When Ni6RuGa (space group Fmmm) is calculated with r2SCAN meta-GGA, the EFG tensor eigenvalue Vzz for Ru is 2.55 ×10²¹ V/m², the asymmetry parameter of the electric field gradient at Ru is 0.61, the abs(CQ) for Ru is 28.3 MHz, the highest pure quadrupole resonance frequency of ruthenium is 7.99 MHz, the EFG tensor eigenvalue Vzz for Ga is -4.99 ×10²¹ V/m² and the asymmetry parameter of the electric field gradient at Ga is 0.45.
When Cs4TlCa3F12 (space group Im-3m) is calculated with r2SCAN meta-GGA, the EFG tensor eigenvalue Vzz for Ca is -1.06 ×10²¹ V/m², the asymmetry parameter of the electric field gradient at Ca is 0.00, the abs(CQ) for Ca is 1.04 MHz and the highest pure quadrupole resonance frequency of calcium is 0.223 MHz.
When La3Rh2PtIn3 (space group P-62m) is calculated with r2SCAN meta-GGA, the EFG tensor eigenvalue Vzz for La is 7.35 ×10²¹ V/m², the asymmetry parameter of the electric field gradient at La is 0.37, the abs(CQ) for La is 36.6 MHz, the highest pure quadrupole resonance frequency of lanthanum is 7.74 MHz, the EFG tensor eigenvalue Vzz for Rh is 12.7 ×10²¹ V/m² and the asymmetry parameter of the electric field gradient at Rh is 0.00.
When Ba3OSeS (space group P21/m) is calculated with r2SCAN+rVV10, the EFG tensor eigenvalue Vzz for O is -1.20 ×10²¹ V/m², the asymmetry parameter of the electric field gradient at O is 0.37, the abs(CQ) for O is 0.746 MHz, the highest pure quadrupole resonance frequency of oxygen is 0.218 MHz, the EFG tensor eigenvalue Vzz for Se is 6.42 ×10²¹ V/m² and the asymmetry parameter of the electric field gradient at Se is 0.12.
When ScHfZnGa (space group P4mm) is calculated with r2SCAN meta-GGA, the EFG tensor eigenvalue Vzz for Ga is -3.12 ×10²¹ V/m², the asymmetry parameter of the electric field gradient at Ga is 0.00, the abs(CQ) for Ga is 12.9 MHz and the highest pure quadrupole resonance frequency of gallium is 6.44 MHz.
When Ag3Mn2Cl8 (space group C2/m) is calculated with r2SCAN+U+rVV10, the EFG tensor eigenvalue Vzz for Mn is -1.21 ×10²¹ V/m², the asymmetry parameter of the electric field gradient at Mn is 0.71, the abs(CQ) for Mn is 9.64 MHz and the highest pure quadrupole resonance frequency of manganese is 2.68 MHz.
When RbReCl6 (space group R-3) is calculated with r2SCAN+rVV10, the EFG tensor eigenvalue Vzz for Rb is -1.12 ×10²¹ V/m², the asymmetry parameter of the electric field gradient at Rb is 0.00, the abs(CQ) for Rb is 3.60 MHz, the highest pure quadrupole resonance frequency of rubidium is 1.80 MHz, the EFG tensor eigenvalue Vzz for Re is -11.1 ×10²¹ V/m² and the asymmetry parameter of the electric field gradient at Re is 0.00.
When La2Ir2Al3 (space group C2/m) is calculated with r2SCAN meta-GGA, the EFG tensor eigenvalue Vzz for La is -20.0 ×10²¹ V/m², the asymmetry parameter of the electric field gradient at La is 0.53, the abs(CQ) for La is 99.6 MHz and the highest pure quadrupole resonance frequency of lanthanum is 20.7 MHz.
When W2SiP (space group P4mm) is calculated with r2SCAN meta-GGA, the EFG tensor eigenvalue Vzz for Si is -0.65 ×10²¹ V/m², the asymmetry parameter of the electric field gradient at Si is 0.00, the EFG tensor eigenvalue Vzz for P is 1.61 ×10²¹ V/m² and the asymmetry parameter of the electric field gradient at P is 0.00.
We ran r2SCAN meta-GGA on Sr2FeO3S (space group P4/nmm) and found that its EFG tensor eigenvalue Vzz for Fe is -1.63 ×10²¹ V/m², its asymmetry parameter of the electric field gradient at Fe is 0.00, its EFG tensor eigenvalue Vzz for S is 13.9 ×10²¹ V/m², its asymmetry parameter of the electric field gradient at S is 0.00, its abs(CQ) for S is 23.4 MHz and its highest pure quadrupole resonance frequency of sulfur is 11.7 MHz.
We ran r2SCAN meta-GGA on CmZrO4 (space group R-3m) and found that its EFG tensor eigenvalue Vzz for Zr is -4.86 ×10²¹ V/m², its asymmetry parameter of the electric field gradient at Zr is 0.00, its abs(CQ) for Zr is 20.7 MHz and its highest pure quadrupole resonance frequency of zirconium is 6.20 MHz.
When SrAgAuZn (space group R3m) is calculated with r2SCAN meta-GGA, the EFG tensor eigenvalue Vzz for Zn is 7.13 ×10²¹ V/m², the asymmetry parameter of the electric field gradient at Zn is 0.00, the abs(CQ) for Zn is 21.0 MHz and the highest pure quadrupole resonance frequency of zinc is 6.31 MHz.